Compound; System; Functional; Remark; Bader charge of Mo (ground state) [e]; Bader charge of Mo (with the core hole, counting its charge) [e]
bare Mo(110); "surface Mo atom (bonded to 10 Mo, and to 5 C of the adsorbate; 0.3 Å above the adsorbate-free surface's top heavy atom) beside the adsorbed product of the step C5H5* → C5H4* + H* (earlier: Cp is adsorbed alone), coverage 0.89 per nm²"; r2SCAN on r2SCAN+rVV10 geometries; the product may have lower forms; 0.43; -0.02